First-principles data

Ni45Al30N25 with an amorphous structure, melt-quenched, ferromagnetic initial moments, static lattice; PBEsol + Kubo-Greenwood (remark: this method missed its lab check on glasses; the true value may be far higher, owing to localization; its elements have begun to separate, so it may depend on the cell's size; a learned potential made the glass); residual resistivity of the spin channel parallel to the starting moments: 560 uOhm cm; ρ_res of the spin channel opposite to the starting moments alone: 560 uOhm cm